DFT results

[RPBE on r2SCAN geometries] hafnium nitride (#225), lanthanum diffusing by the vacancy mechanism, on Hf's site, paired with a vacancy of Hf, rich limits set by the pure elements or spontaneous vacancies, ignoring other compounds (remark: the same calculation in r2SCAN missed its lab check; diffusion in real samples may be far faster): activation energy of diffusion with equilibrium vacancies (Hf-rich) = 4.89 eV, activation energy of diffusion with equilibrium vacancies (N-rich) = 4.12 eV
[r2SCAN molecular dynamics] bare Si0.5Ge0.5(100), with buckled dimers (p(2×2)), one impact of a neutral 50 eV Ar atom, incident along the normal, aimed at a point 0.1 Å from the middle of the widest gap between the top atoms, on a line that passes 0.51 Å from Ge 2.9 Å below the top and 1.52 Å from Ge 4.3 Å below the top, slab at 0 K, at the moment of the greatest force on the projectile (remark: the slab is thin for this impact; one trajectory, not a mean): depth of the projectile (below the host's highest atom, negative above it) = 1.84 Å
[r2SCAN on HSE06 geometries] w-aluminum nitride, complex of a carbon-for-nitrogen substitution and a carbon-for-nitrogen substitution (C_N–C_N), charge -1, spin 1/2, about Cs symmetry, nucleus: Al with 3 N at 1.89 to 1.92 Å and 1 C at 1.92 Å, 1.92 Å from the atom with the most spin, mean of 2 alike (remark: the isotropic part lacks core polarization): isotropic ²⁷Al hyperfine coupling a = 7.26 MHz, axial ²⁷Al hyperfine coupling b (A∥ = a + 2b) = 4.50 MHz
[DFT (r2SCAN)] silicon carbide (#186), substitutional Cr on the Si site at a pure-edge threading dislocation (b = a), 4H polytype, Burgers vector 1/3⟨11-20⟩, line along [0001], glide plane (1-100), lowest core structure found, one defect per 10.1 Å of line: distance from Cr to its nearest atom (in the bulk, charge 0) = 1.95 Å, Löwdin charge of Cr (in the bulk, charge 0) = 1.12 e, Hirshfeld moment of Cr (in the bulk, charge 0) = 1.94 μB, relaxation volume (in the bulk, charge 0) = 3.0 Å³
[PBEsol ΔSCF on r2SCAN+rVV10 geometries] hydroxylated (010) surface of β-Ga₂O₃ with OH densities of 5.8 nm⁻² (terminal) and 5.8 nm⁻² (bridging), C atom (in C4H10GaO3; bonded to 2 H, C and Ga; C-C 1.51 Å, C-Ga 1.98 Å) of the adsorbed product of the step O-GaEt2* + O3 → O-GaEt(CH2CH2-OOOH)* (earlier: GaEt3 binds at O-H and loses Et as C2H6), coverage 0.73 per nm² (remark: its lab check passed, but had no case like this; the product may have lower forms): core-level C 1s binding energy (from the vacuum level of the adsorbate-free surface, calibrated to one measured line) = 289.17 eV
[harmonic transition-state theory on rev-vdW-DF2] dissociation of adsorbed HCOOH into adsorbed CHOH and O on C₂H₅-precovered Ru(101̄5) (5.9 C₂H₅ per nm²), 1.35 nm² cell (remark: this method missed its lab check on clean surfaces' barriers; the layer has a lower arrangement that the search missed; the layer rearranges into a higher form than its reference, and a lower one may exist; the search may have missed a lower arrangement of the layer): log10 of the reaction probability per collision from the gas (300 °C, if the layer doesn't block it) = -9.4
[rev-vdW-DF2] bare Rh(111), ordered monolayer of the alkyne C8H6 (R-C≡CH → RCC* + ½ H2, R = phenyl), 3.22 molecules per nm², 1 per cell (remark: this kind of calculation missed its lab check; such changes were mostly too negative): change in work function on coating = -1.38 eV
[PBEsol ΔSCF on r2SCAN geometries] W(001)/o-Hf₀.₅Zr₀.₅O₂/W(001) heterostructure with excess O at an areal density of 6.0 nm⁻², W atom (bonded to 1 H at 1.84 Å and 11 W at 2.67 to 3.19 Å; bonded to the added H; 3.2 Å into the electrode from the electrode's outer plane that the polarization points away from) at interstitial H (3.1 Å into the electrode from the electrode's outer plane that the polarization points away from) in a stack (remark: atoms' shifts narrowly missed their lab check; one small model of the interface; the stack has a lower, rebuilt form): core-level W 4f binding-energy shift (relative to the same atom without the defect) = 0.05 eV, initial-state part of the W 4f shift (relative to the same atom without the defect) = 0.07 eV, final-state (screening) part of the W 4f shift (relative to the same atom without the defect) = -0.02 eV
[r2SCAN+rVV10] NO at the mono-H-terminated Si(110) surface, one H per topmost Si, coverage 0.80 per nm², intact (remark: at best metastable, as a reacted form is lower in r2SCAN+rVV10): shortest nonbonded distance from adsorbate N to surface H = 2.63 Å, largest change in N-O bond length on adsorption = 0.001 Å
[DFT (r2SCAN)] polar orthorhombic (Pca21) HfO₂ with Sc on 6.25% of the cation sites and compensating vacancies on 1.56% of the O sites, (111) film at +2% biaxial strain, one quasi-random Hf30Sc2O63 cell, uniform polarization reversal through the tetragonal structure (remark: not checked against measurements): switching barrier = 51.9 meV per formula unit, energy of the reversed state relative to the start, with the dopants left in place = 8.5 meV per formula unit, spontaneous polarization (half the charge switched along c) = 43.1 μC/cm²
[r2SCAN ΔSCF] baddeleyite-type hafnium oxide, complex of a barium-for-hafnium substitution and a carbon-for-oxygen substitution (Ba_Hf–C_O), charge +2, on the O site with 3 Hf at 2.04 to 2.14 Å, atom: Ba with 8 O at 2.36 to 3.18 Å, part of the defect (remark: such values missed their lab check, which had only other elements): core-level Ba 3d binding-energy shift (relative to Ba on Hf's site at charge -2) = 2.08 eV, initial-state part of the Ba 3d shift (relative to Ba on Hf's site at charge -2) = 2.15 eV, final-state (screening) part of the Ba 3d shift (relative to Ba on Hf's site at charge -2) = -0.07 eV
[ωB97M-V//ωB97X-D3(BJ)] gas-phase reaction Hf(CH3)2Cp2 + Si(CH3)(OSiH3)3 → Hf(CH3)3Cp + Si(OSiH3)3(cyclo[CHCHCHCHCH]), second reactant: a molecular model of a methyl; surface modeled: a low-k organosilicate (remark: not checked against measurements; DFT didn't confirm the whole path; part of the path wasn't followed, so the barrier may be higher): transition-state enthalpy at 298 K (relative to the separated reactants, singlet path) = 253.3 kJ/mol
[r2SCAN on HSE06 geometries] quartz (silica) (#154), complex of a sulfur-for-oxygen substitution and interstitial oxygen (S_O–Oᵢ), charge +1, spin 1/2, about C1 symmetry, nucleus: S with 1 O at 1.57 Å and 1 Si at 2.17 Å, part of the defect and with the most spin (remark: the isotropic part lacks core polarization): isotropic ³³S hyperfine coupling a = 51.8 MHz, axial ³³S hyperfine coupling b (A∥ = a + 2b) = 73.8 MHz
[TASK] extra hydrogen atom in an interstitial position near the boundary between Al₂O₃ (amorphous) and MoS₂ (monolayer), 2.4 Å into the amorphous Al2O3 from interface 1, bonded to 1 O at charge +1, bonded to 1 H at charge -1 (remark: one site in one model; one charge is only metastable; the defect moves or rebonds away from this site; its depth differs with its charge; the same calculation in HSE06 missed its lab check): transition level above valence band of monolayer MoS2 (+1/-1) = 2.52 eV
[PBE0-D3(BJ)//ωB97X-D3(BJ)] gas-phase dissociative ionization e⁻ + CoCp(CO)(NMe3) → CoCp(CO) + NMe3⁺ + 2 e⁻ (remark: not checked against measurements; a ground state's spin is unsure): thermochemical threshold energy at 0 K = 8.16 eV
[HSE06 ΔSCF on r2SCAN+rVV10 geometries] bare GaN(10-10), C atom (bonded to 2 O, and to N of the surface) of intact adsorbed CO2, coverage 1.01 per nm² (remark: its lab check passed, but had no case like this; less sure, as electrons probably drifted into a level that the hole pulls down): core-level C 1s binding energy (from the vacuum level of the adsorbate-free surface, calibrated to one measured line) = 293.98 eV
[r2SCAN on HSE06 geometries] zinc-blende GaAs (F-43m), O on As's site next to Si on Ga's site, charge +1, spin 1/2, about C1 symmetry, nucleus: As with 4 Ga at 2.44 to 2.45 Å, 2.45 Å from the atom with the most spin (remark: this charge is never the stable one; the isotropic part lacks core polarization; in a test radical the isotropic part was over 25% off the all-electron value): isotropic ⁷⁵As hyperfine coupling a = 91.1 MHz, axial ⁷⁵As hyperfine coupling b (A∥ = a + 2b) = 21.1 MHz
[PBE0-D3(BJ) on r2SCAN+rVV10 geometries] glassy phosphosilicate network of composition Si₃₂P₄O₇₄ with 0.125 P atoms per Si, reaction P-O + CH3OH → P-OCH3 + H-O of one molecule with one P-O bond, at one 1.56 Å bond picked as typical, with the attacked P bonded to 4 O, and the leaving O to 1 P and 1 Si at an angle of 124° to the bond (remark: the glass is a bond-switching model; the highest of 2 saddles; the H passes by way of another atom; a higher saddle may lie on the way): theoretical gap of the cell at Γ (at the transition state) = 7.28 eV
[ωB97X-D3(BJ)] the reactant complex of the gas-phase protolysis Hf(NH2)Cl3 + NH3 → Hf(NH2)2Cl2 + HCl, singlet: H-Cl distance (bond that the reaction forms) = 3.09 Å, H-Cl Mayer bond order (bond that the reaction forms) = 0.00
[PBEsol on HSE06 geometries] beta-Si3N4 (P63/m), Al on Si's site next to Ti on Si's site, charge 0, spin 1/2, about C1 symmetry, nucleus: N with 2 Si at 1.77 Å and 1 Al at 1.90 Å, with the most spin: isotropic ¹⁴N hyperfine coupling a = 11.4 MHz, axial ¹⁴N hyperfine coupling b (A∥ = a + 2b) = 21.2 MHz, quadrupole coupling eQVzz/h of ¹⁴N = 1.74 MHz, net spin on the atom (in its Voronoi cell) = 0.434 electrons
[r2SCAN+rVV10] polar orthorhombic (Pca21) Hf0.25Zr0.75O2 with Y on 12.5% of the cation sites and compensating vacancies on 3.12% of the O sites, stress-free, one quasi-random Zr21Hf7Y4O62 cell (remark: a more distorted form of the stress-free polar phase is lower): mean polar displacement of the anions from their fluorite sites = 0.233 Å
[rev-vdW-DF2] hydroxyl-covered wurtzite-type ZnO(0001) with 5.6 bridged OH groups per nm², band of the symmetric Mo-O stretch of O bonded to Mo and Zn (one mode per cell) at the reacting site after the step O-H* + MoO2Cl2 → O-MoO2Cl* + HCl, 1.1 nm² cell (remark: such values missed their lab check in r2SCAN+rVV10; the slab has an unscreened polarization field; the product may have lower forms): harmonic wavenumber = 819 cm-1
[LDA on r2SCAN+rVV10 geometries] free-standing GeO₂(110) thin film (rutile, P42/mnm, 4 cation layers), 2×1 cell, with 1 × (O replaced by 2 F) on each face per 36 Å² cell (remark: not checked against measurements): surface energy (mean of both faces, relative to the crystal and free HF and H2O at 0 K) = 0.54 J/m2, energy relative to the bulk rutile (P42/mnm) phase and free HF and H2O at 0 K = 149.6 meV per cation, energy change from the bare film (per O replaced by 2 F, taking up HF and giving off H2O, negative if favorable) = -1.656 eV, magnitude of the difference between its faces' vacuum levels = 0.00 eV
[DD-RSH-CAM] rhombohedral lanthanum aluminate (#167), silver interstitial (Agᵢ) (remark: a further charge may be stable; a lower state may be missing; this method missed its lab check): highest stable charge = 3 e